compound & case & theory & remark & calculated mean energy of the minority-spin impurity band in the gap (above the valence band edge) [eV] & calculated bottom of the minority-spin impurity band in the gap (above the valence band edge) [eV] & calculated top of the minority-spin impurity band in the gap (above the valence band edge) [eV] & filling of the minority-spin impurity band in the gap [%] & share on Ga of the minority-spin impurity band in the gap [%] & share on Ga's neighbors of the minority-spin impurity band in the gap [%] \\
\hline
Ga-doped ZnTe (F-43m, 5.6×10²⁰ cm⁻³, 3.12% of Zn sites substituted) & neutral dopants in a periodic supercell, lattice constants fixed at the undoped r2SCAN+rVV10 values, without SOC & TASK on r2SCAN geometries & not checked against measurements & 2.45 & 2.15 & 2.54 & 0.0 & 34 & 46 \\